| compound | case | method | remark | result |
|---|---|---|---|---|
| reactant complex of the gas-phase ligand exchange TiCpCl3 + Al(CH3)3 → Ti(CH3)Cl3 + Al(CH3)2Cp | singlet | ωB97X-D3(BJ) | - | Al-C distance (bond that the reaction forms) 3.87 Å; Al-C Mayer bond order (bond that the reaction forms) 0.00 |
| insertion Al(CH3)3(g) + SiHCl(g) → Al(SiHClCH3)(CH3)2(g) | - | ωB97X-D3(BJ) | an atom bridges the metal and another atom in the product | Al-C distance (broken bond, in the product) 3.82 Å; Al-C Mayer bond order (broken bond, in the product) 0.00; Al-Si distance (new bond in the product) 2.39 Å; Al-Si Mayer bond order (new bond in the product) 0.78; Si-C distance (new bond in the product) 1.87 Å; Si-C Mayer bond order (new bond in the product) 1.13 |
| reactant complex of the gas-phase ligand exchange Ru(C2H5)Cp(CO)2 + Al(CH3)3 → Ru(C2H5)(CH3)(CO)2 + Al(CH3)2Cp | singlet | ωB97X-D3(BJ) | - | Al-C distance (bond that the reaction forms) 3.20 Å; Al-C Mayer bond order (bond that the reaction forms) 0.04 |
| gas-phase silylation TS for Al(CH3)3 + Si2Cl6 → Al(SiCl3)(CH3)2 + SiCl3CH3 | singlet path | ωB97X-D3(BJ) | - | Al-C distance (breaking bond) 2.07 Å; Al-C Mayer bond order (breaking bond) 0.66; Si-Si distance (breaking bond) 2.34 Å; Si-Si Mayer bond order (breaking bond) 0.89; Al-Si distance (forming bond) 3.35 Å; Al-Si Mayer bond order (forming bond) 0.00 |
| transition state of the gas-phase ligand exchange MoCp2Cl2 + AlH3 → MoHCpCl2 + AlH2Cp | singlet path, step 2 of 2 | ωB97X-D3(BJ) | - | Al-C distance (bond that the reaction forms) 2.04 Å; Al-C Mayer bond order (bond that the reaction forms) 1.29 |
| activated complex in the gas-phase protolytic reaction between Al(CH3O)2(CH3) and CH3OH that yields Al(CH3O)3 and CH4 | singlet path | ωB97X-D3(BJ) | - | Al-C distance (breaking bond) 2.12 Å; Al-C Mayer bond order (breaking bond) 0.69; H-O distance (breaking bond) 1.20 Å; H-O Mayer bond order (breaking bond) 0.45; Al-O distance (forming bond) 1.84 Å; Al-O Mayer bond order (forming bond) 0.68 |
| exchange reaction Al(C2H5)2(CH3)(g) + Zn(C2H5)2(g) → Al(C2H5)3(g) + Zn(C2H5)(CH3)(g) | - | ωB97X-D3(BJ) | - | Al-C distance (new bond in the first product) 1.96 Å; Al-C Mayer bond order (new bond in the first product) 1.03; Hirshfeld charge on the Al in the first product 0.57 e; Zn-C distance (new bond in the second product) 1.94 Å; Zn-C Mayer bond order (new bond in the second product) 1.01; Hirshfeld charge on the Zn in the second product 0.48 e |
| product complex of the gas-phase ligand exchange Pt(MeCp)(CH3)3 + Al(C2H5)3 → Pt(C2H5)(MeCp)(CH3)2 + Al(C2H5)2(CH3) | singlet | ωB97X-D3(BJ) | - | Al-C distance (bond that the reaction forms) 1.96 Å; Al-C Mayer bond order (bond that the reaction forms) 1.17 |
| reactant complex of the gas-phase ligand exchange MoCp2Cl2 + AlCl3 → MoCpCl3 + AlCpCl2 | singlet | ωB97X-D3(BJ) | spin-contaminated | Al-C distance (bond that the reaction forms) 3.67 Å; Al-C Mayer bond order (bond that the reaction forms) 0.00 |